First-principles data

Q: What does HSE06+SOC give for holes in G-type La2Si2O7 (remark: The holes are so heavy that they may hop rather than move in bands, which the calculation assumes)?
A: The thermoelectric power (TEP) at 300 K with doping of 1e+18 per cubic centimetre is 746 μV K⁻¹, the thermoelectric power (TEP) at 300 K with doping of 1e+19 per cubic centimetre is 548 μV K⁻¹, the thermoelectric power (TEP) at 300 K with doping of 1e+20 per cubic centimetre is 349 μV K⁻¹ and the thermoelectric power (TEP) at 300 K with doping of 1e+21 per cubic centimetre is 146 μV K⁻¹.

Task: estimate the HSE06+SOC result for holes in Li3Ag2Ge3 (Pn-3m).
Answer: thermoelectric power (TEP) at 300 K with doping of 1e+18 per cubic centimetre -22 μV K⁻¹, thermoelectric power (TEP) at 300 K with doping of 1e+19 per cubic centimetre -22 μV K⁻¹, thermoelectric power (TEP) at 300 K with doping of 1e+20 per cubic centimetre -19 μV K⁻¹ and thermoelectric power (TEP) at 300 K with doping of 1e+21 per cubic centimetre 14 μV K⁻¹

Task: estimate the HSE06+SOC result for holes in NbLi3O4 (Pmn21) (remark: The holes are so heavy that they may hop rather than move in bands, which the calculation assumes).
Answer: thermoelectric power (TEP) at 300 K with doping of 1e+18 per cubic centimetre 798 μV K⁻¹, thermoelectric power (TEP) at 300 K with doping of 1e+19 per cubic centimetre 600 μV K⁻¹, thermoelectric power (TEP) at 300 K with doping of 1e+20 per cubic centimetre 403 μV K⁻¹ and thermoelectric power (TEP) at 300 K with doping of 1e+21 per cubic centimetre 215 μV K⁻¹

Q: What does r2SCAN+SOC give for n-type conduction in SnBa3O5 (I4/mcm)?
A: The thermoelectric power (TEP) at 300 K with doping of 1e+18 per cubic centimetre is -397 μV K⁻¹, the thermoelectric power (TEP) at 300 K with doping of 1e+19 per cubic centimetre is -207 μV K⁻¹ and the thermoelectric power (TEP) at 300 K with doping of 1e+20 per cubic centimetre is -66 μV K⁻¹.

Task: estimate the HSE06+SOC result for holes in SrN2H4 (I41/amd).
Answer: thermoelectric power (TEP) at 300 K with doping of 1e+18 per cubic centimetre 714 μV K⁻¹, thermoelectric power (TEP) at 300 K with doping of 1e+19 per cubic centimetre 516 μV K⁻¹, thermoelectric power (TEP) at 300 K with doping of 1e+20 per cubic centimetre 321 μV K⁻¹ and thermoelectric power (TEP) at 300 K with doping of 1e+21 per cubic centimetre 147 μV K⁻¹

Q: What does r2SCAN+SOC give for holes in WZnO4 (P2/c)?
A: The thermoelectric power (TEP) at 300 K with doping of 1e+18 per cubic centimetre is 735 μV K⁻¹, the thermoelectric power (TEP) at 300 K with doping of 1e+19 per cubic centimetre is 537 μV K⁻¹, the thermoelectric power (TEP) at 300 K with doping of 1e+20 per cubic centimetre is 341 μV K⁻¹ and the thermoelectric power (TEP) at 300 K with doping of 1e+21 per cubic centimetre is 158 μV K⁻¹.

Task: estimate the r2SCAN+SOC result for holes in SnBi2Se4 (R-3m) (remark: The undoped crystal's own electrons and holes change the coefficient by 10 μV/K or more up to 10¹⁹ per cm³ at 300 K, up to 10²⁰ at 600 K and up to 10²⁰ at 900 K, and the second set's often at heavier doping and lower temperature too. Those values hang on the gap, and on giving electrons and holes the same relaxation time. r2SCAN usually makes a gap too narrow. HSE06 gives these bands a gap of 0.20 eV).
Answer: thermoelectric power (TEP) at 300 K with doping of 1e+18 per cubic centimetre 162 μV K⁻¹, thermoelectric power (TEP) at 300 K with doping of 1e+19 per cubic centimetre 343 μV K⁻¹, thermoelectric power (TEP) at 300 K with doping of 1e+20 per cubic centimetre 192 μV K⁻¹ and thermoelectric power (TEP) at 300 K with doping of 1e+21 per cubic centimetre 83 μV K⁻¹

Task: estimate the r2SCAN+SOC result for n-type conduction in Cu2ZrP2 (P-3m1) (remark: The undoped crystal's own electrons and holes change the coefficient by 10 μV/K or more up to 10²¹ per cm³ at 300 K, up to 10²¹ at 600 K and up to 10²¹ at 900 K, and the second set's often at heavier doping and lower temperature too. Those values hang on the overlap, and on giving electrons and holes the same relaxation time. r2SCAN can close a real gap. HSE06 gives these bands no gap).
Answer: thermoelectric power (TEP) at 300 K with doping of 1e+18 per cubic centimetre -2 μV K⁻¹, thermoelectric power (TEP) at 300 K with doping of 1e+19 per cubic centimetre -2 μV K⁻¹, thermoelectric power (TEP) at 300 K with doping of 1e+20 per cubic centimetre -3 μV K⁻¹ and thermoelectric power (TEP) at 300 K with doping of 1e+21 per cubic centimetre -5 μV K⁻¹

Q: What does r2SCAN+SOC give for electrons in Ge3As2P (C2/m) (remark: The undoped crystal's own electrons and holes change the coefficient by 10 μV/K or more up to 10¹⁸ per cm³ at 600 K and up to 10¹⁹ at 900 K, and the second set's often at heavier doping and lower temperature too. Those values hang on the gap, and on giving electrons and holes the same relaxation time. r2SCAN usually makes a gap too narrow. HSE06 gives these bands a gap of 0.98 eV)?
A: The thermoelectric power (TEP) at 300 K with doping of 1e+18 per cubic centimetre is -501 μV K⁻¹, the thermoelectric power (TEP) at 300 K with doping of 1e+19 per cubic centimetre is -308 μV K⁻¹, the thermoelectric power (TEP) at 300 K with doping of 1e+20 per cubic centimetre is -148 μV K⁻¹ and the thermoelectric power (TEP) at 300 K with doping of 1e+21 per cubic centimetre is -49 μV K⁻¹.

Task: estimate the r2SCAN+SOC result for holes in AlCl3 (C2/m).
Answer: thermoelectric power (TEP) at 300 K with doping of 1e+18 per cubic centimetre 606 μV K⁻¹, thermoelectric power (TEP) at 300 K with doping of 1e+19 per cubic centimetre 409 μV K⁻¹, thermoelectric power (TEP) at 300 K with doping of 1e+20 per cubic centimetre 231 μV K⁻¹ and thermoelectric power (TEP) at 300 K with doping of 1e+21 per cubic centimetre 124 μV K⁻¹

Q: What does r2SCAN+SOC give for n-type conduction in AuNa2 (I4/mcm) (remark: The undoped crystal's own electrons and holes change the coefficient by 10 μV/K or more up to 10²¹ per cm³ at 300 K, up to 10²¹ at 600 K and up to 10²¹ at 900 K, and the second set's often at heavier doping and lower temperature too. Those values hang on the overlap, and on giving electrons and holes the same relaxation time. r2SCAN can close a real gap)?
A: The thermoelectric power (TEP) at 300 K with doping of 1e+18 per cubic centimetre is -2 μV K⁻¹, the thermoelectric power (TEP) at 300 K with doping of 1e+19 per cubic centimetre is -2 μV K⁻¹, the thermoelectric power (TEP) at 300 K with doping of 1e+20 per cubic centimetre is -2 μV K⁻¹ and the thermoelectric power (TEP) at 300 K with doping of 1e+21 per cubic centimetre is -1 μV K⁻¹.

Q: What does r2SCAN+SOC give for n-type conduction in Bi2TeS2 (R3m) (remark: The undoped crystal's own electrons and holes change the coefficient by 10 μV/K or more up to 10¹⁹ per cm³ at 600 K and up to 10¹⁹ at 900 K, and the second set's often at heavier doping and lower temperature too. Those values hang on the gap, and on giving electrons and holes the same relaxation time. r2SCAN usually makes a gap too narrow. HSE06 gives these bands a gap of 0.31 eV)?
A: The thermoelectric power (TEP) at 300 K with doping of 1e+18 per cubic centimetre is -290 μV K⁻¹, the thermoelectric power (TEP) at 300 K with doping of 1e+19 per cubic centimetre is -123 μV K⁻¹ and the thermoelectric power (TEP) at 300 K with doping of 1e+20 per cubic centimetre is -56 μV K⁻¹.

Q: What does r2SCAN+SOC give for holes in ZnLaPO (P4/nmm) (remark: The undoped crystal's own electrons and holes change the coefficient by 10 μV/K or more up to 10¹⁸ per cm³ at 900 K, and the second set's often at heavier doping and lower temperature too. Those values hang on the gap, and on giving electrons and holes the same relaxation time. r2SCAN usually makes a gap too narrow. HSE06 gives these bands a gap of 1.40 eV)?
A: The thermoelectric power (TEP) at 300 K with doping of 1e+18 per cubic centimetre is 540 μV K⁻¹, the thermoelectric power (TEP) at 300 K with doping of 1e+19 per cubic centimetre is 346 μV K⁻¹, the thermoelectric power (TEP) at 300 K with doping of 1e+20 per cubic centimetre is 175 μV K⁻¹ and the thermoelectric power (TEP) at 300 K with doping of 1e+21 per cubic centimetre is 44 μV K⁻¹.

Task: estimate the r2SCAN+SOC result for holes in Nb2MgO6 (C2/m).
Answer: thermoelectric power (TEP) at 300 K with doping of 1e+18 per cubic centimetre 754 μV K⁻¹, thermoelectric power (TEP) at 300 K with doping of 1e+19 per cubic centimetre 556 μV K⁻¹, thermoelectric power (TEP) at 300 K with doping of 1e+20 per cubic centimetre 359 μV K⁻¹ and thermoelectric power (TEP) at 300 K with doping of 1e+21 per cubic centimetre 174 μV K⁻¹

Q: What does r2SCAN+SOC give for n-type conduction in perovskite ZrCaS3 (Pnma)?
A: The thermoelectric power (TEP) at 300 K with doping of 1e+18 per cubic centimetre is -581 μV K⁻¹, the thermoelectric power (TEP) at 300 K with doping of 1e+19 per cubic centimetre is -388 μV K⁻¹, the thermoelectric power (TEP) at 300 K with doping of 1e+20 per cubic centimetre is -215 μV K⁻¹ and the thermoelectric power (TEP) at 300 K with doping of 1e+21 per cubic centimetre is -62 μV K⁻¹.

Q: What does r2SCAN+SOC give for holes in CaSb2F12 (P-1) (remark: The holes are so heavy that they may hop rather than move in bands, which the calculation assumes)?
A: The thermoelectric power (TEP) at 300 K with doping of 1e+18 per cubic centimetre is 871 μV K⁻¹, the thermoelectric power (TEP) at 300 K with doping of 1e+19 per cubic centimetre is 672 μV K⁻¹, the thermoelectric power (TEP) at 300 K with doping of 1e+20 per cubic centimetre is 474 μV K⁻¹ and the thermoelectric power (TEP) at 300 K with doping of 1e+21 per cubic centimetre is 276 μV K⁻¹.